crystal; symmetry; system; functional; remark; result
the gas-phase dissociation BMe2(NSi2H6) → BMe(NSi2H6) + CH3; -; -; PBE0-D3(BJ)//ωB97X-D3(BJ); not checked against measurements; bond dissociation energy at 0 K 4.21 eV
Ag monomer at a step with a close-packed edge row on Ag(100); -; -; PBEsol; the same calculation in r2SCAN+rVV10 missed its lab check on metal adatoms; atomic adsorption energy at the ascending step edge, relative to the free atom (negative if bound) -2.834 eV
aqueous-phase [Mn(C6H5O7)(H2O)4]−; -; "octahedral, sextet, ligand bound by 2 carboxyl O, protonated at alcohol O; ligand, in any protonation state: citrate"; B3LYP-D4/C-PCM with no outer waters; -; maximum harmonic frequency ω_max 3836 cm^-1
complex formation step NH2OH + [Ir(H2O)6]³⁺ ⇌ [Ir(NH2OH)(H2O)5]³⁺ + H2O in aqueous medium; -; ligand, in any protonation state: hydroxylamine; LC-ωPBE-D3(BJ)/SMD//B3LYP-D4 with no outer waters; "the same calculation in ωB97M-V/SMD missed its lab check; the method's mean absolute error on like measurements is 8.8 log units"; log10 of the association constant at 25 °C 13.0
gaseous SeEt2; -; -; PBE0-D3(BJ); -; "R(Se-C), central atom-ligand 1.952 angstrom; intrinsic atomic orbital charge on the central Se 0.11 e; net atomic charge of the central selenium atom by Bader partitioning 0.14 e"
CdS; P63mc; H_i at the I2 fault lying in the (0001) plane, q = +1; PBEsol on r2SCAN geometries; not checked against measurements; "minimum segregation energy over sites in the planar fault, for the side of the polar fault on which the defect has the lower energy, negative if bound to the fault 0.009 eV; minimum segregation energy over sites near the planar fault, for the side of the polar fault on which the defect has the lower energy, negative if bound to the fault -0.009 eV"
a-HfO2 (6.7 OH/nm²); -; "reaction O-H* + MoCl5 → O-MoCl4* + HCl at a full inhibitor layer of aniline (bound by aniline + OH* → C6H6N* + H2O; 4.2 per nm²), less one molecule per cell,, lateral cell area 1.19 nm², under 10 Pa of gas"; transition-state theory on optB88-vdW//r2SCAN+rVV10; "not checked against measurements; its electronic state is in doubt; one patch of a glass that a learned potential made; other bonds change too; with estimated vibrations"; lg(k_rev/s⁻¹), T = 400 °C 9.6
bare Cu(111); -; reaction FC6H4NH2 → C6H5FN* + H* (by N-H scission), 0.88 nm² cell; RPBE//r2SCAN+rVV10; not checked against measurements; ΔE_rxn (separated reactants → adsorbed products, surface annealed) 1.25 eV
Al-for-Hf substitution in the TiN(001)/a-HfO2/TiN(001) stack (excess O: 5.2 nm⁻²); -; 3.1 Å from the electrode's outer plane at interface 1, in the amorphous HfO2, at a site bonded to 1 N + 7 O, 8.6×10¹³ per cm²; HSE06; "one site in one model; the defect moves or rebonds away from this site; includes a wider rearrangement of the stack; a hybrid's energy for a metal is a doubtful reference; not checked against measurements"; formation energy with E_F pinned to the electrode's Fermi level, against fcc Al and hcp Hf 1.92 eV
atomic Cl adsorbed on bare θ-TaN(0001), ending in Ta; -; surface concentration 1.12E14 cm-2; r2SCAN+rVV10; the surface is metastable, as it has a lower form; shortest Cl(adsorbate)-Ta(surface) bond length 2.51 angstrom
amorphous SiO2 with 4.1 OH per nm²; -; "MoF6 adsorbed on a full inhibitor layer of ethanol (bound by EtOH + OH* → C2H5O* + H2O; 3.4 per nm²), 1.45 nm² cell"; r2SCAN+rVV10; "one patch of a glass that a learned potential made; the slab has a lower form"; "shortest fluorine–silicon distance, from the molecule to the surface 3.23 angstrom; Mo height of the precursor above the pristine layer's top heavy atom 0.2 angstrom; Bader charge of the adsorbate -0.05 e"
H-passivated Si(110); -; "reaction Si2H6(g) + H* → SiH3* + SiH4(g) (exchange with a surface group; the molecule's Si atom gives one of its own H atoms to the leaving group, and takes the surface's) at a surface Si atom, 1.25 nm² surface cell"; r2SCAN+rVV10; -; "R(Si-Si) in the transition-state geometry, new bond 2.97 angstrom; distance between Si and H at the transition state, the shorter of two bonds the reaction forms 1.56 angstrom; distance between Si and H at the transition state, the longer of two bonds the reaction forms 2.21 angstrom; TS bond length of the Si–Si bond that is cleaved 2.60 angstrom; TS bond length of the shorter of the two Si–H bonds that are cleaved 1.52 angstrom; R(Si-H) in the transition-state geometry, longer of the two bonds broken 1.84 angstrom"